First-principles data

formula & system & theory & remark & ΔE$_{ads}$ for the molecularly adsorbed state (negative = stable) [eV] \\
\hline
amorphous SiO$_2$ surface bearing 4.1 OH groups per nm² & tetrakis(dimethylamido)zirconium adsorbed on a full inhibitor layer of bis(dimethylamino)dimethylsilane (bound by SiMe2(NMe2)2 + H* → SiC4H12N* + C2H7N; 2.1 per nm²), 1.45 nm² cell & rev-vdW-DF2//r2SCAN+rVV10 & not checked against measurements; one patch of a glass that a learned potential made; the slab has a lower form & -0.64 \\